Computed values

When AgGaGeS4 (I-4) is calculated with r2SCAN's bands fitted to HSE06's (with spin-orbit coupling), the E_CBM − E_VBM of the bands used (HSE06+SOC) is 3.06 eV.
We ran HSE06 on spinel cadmium indate (Fd-3m) and found that its calculated E_gap is 2.53 eV.
When BeAl2S4 (I-42m) is calculated with r2SCAN, the G is 39 GPa and the tensile modulus is 96 GPa.
We ran r2SCAN on Cd5Ag5La2 (Pmmm) and found that its formation energy per atom is -0.27 eV atom⁻¹.